DFT results

According to PET-OMAD-S (machine-learned potential), a neutral carbon vacancy (site 1 of 6) in rhombohedral Al4Hf2ZrC6 in R3m (vs. pure elements, 52 atoms/cell) has an E_f of 1.77 eV.

At the PBEsol level, a neutral indium-on-phosphorus antisite defect (site 1 of 3) in monoclinic In6N2P3Sb in Pm (vs. pure elements, 24 atoms/cell) shows an E_f of 2.27 eV.